Calculations on a C atom (in C12H27HfO3; bonded to O and 3 C; one of 3 alike) of the adsorbed product of the step O-H* + Hf(OtBu)4 → O-Hf(OtBu)3* + tBuOH on surface-hydroxylated (0001) α-Al$_2$O$_3$ (areal density of bridging OH = 15.3 nm⁻²) (surface coverage 0.73 nm⁻²) with HSE06 ΔSCF on r2SCAN+rVV10 geometries (remark: its lab check passed, but had no case like this; the product may have lower forms) yield a C 1s binding energy (referenced to the vacuum level of the adsorbate-free surface, calibrated to one measured line) of 290.57 eV.